Q: What does r2SCAN's bands with HSE06's correction to the gap (with spin-orbit coupling) give for Sr₃Ga₂As₄ (C2/c) (temperature: 300, doping: 20)?
A: The theoretical bandgap including spin-orbit coupling (negative if the bands overlap) is 1.33 eV.

Task: estimate the r2SCAN's bands with HSE06's correction to the gap (with spin-orbit coupling) result for K₂CuVSe₄ (Fddd) (temperature: 300, doping: 20).
Answer: theoretical bandgap including spin-orbit coupling (negative if the bands overlap) 1.91 eV

Task: estimate the r2SCAN's bands with HSE06's correction to the gap (with spin-orbit coupling) result for chalcopyrite silver gallium diselenide (temperature: 300, doping: 20).
Answer: theoretical bandgap including spin-orbit coupling (negative if the bands overlap) 1.36 eV